compound & space group & system & theory & remark & calculated bandgap [eV] & experiment \\
\hline
monoclinic CuAu & No. 12 & - & HSEsol & - & 0.00 & - \\
BaAl2O4 & C2 & -1.2% uniaxial strain along [001] & HISS & - & 6.59 & unstrained BaAl2O4 (P63): band gap 5.8 eV (approximate) \\
Ga2Al3P5 & R3m & - & TPSS & - & 1.52 & - \\
monoclinic Fe2P2O7 & No. 12 & - & r²SCAN & doubtful: the run may have ended in a false, metastable or unconverged electronic or spin state & 0.35 & - \\
WMoN & P4/nmm & - & HSE06 & - & 0.00 & - \\
GeSi4C5 & Imm2 & on the lattice of SnSi4C5 & DD-r2SCANH & - & 2.53 & - \\
trigonal MgRbSbBr6 & No. 149 & - & HSE06 & - & 3.82 & - \\
orthorhombic Ca4SeSF4 & No. 65 & - & PBE0 & - & 4.69 & - \\